Computed values

DD-RSH-CAM run on PtTeCl2 (space group P-1) finished: theoretical band-gap energy = 2.00 eV
DFT-r2SCAN run on MgPd5AlGa (space group Fmm2) finished: near-Fermi-level density of states (DOS, window half-width ≈ 0.4 eV) = 0.335 states/eV per atom, enthalpy of mixing ΔH_mix from the I4/mmm end members MgPd5Al2 and MgPd5Ga2 = 0.327 meV per atom